HSE06 on r2SCAN geometries predicts that an O atom (bonded to 1 Ga and 3 Zn at 1.83 to 2.23 Å) in InGaZnO4 in a low-density amorphous state at 5.53 g/cm³ (pristine structure from quench run 5) (remark: such values missed their lab check; a learned potential made the glass) has a NQCC C_Q for ¹⁷O of -2.55 MHz.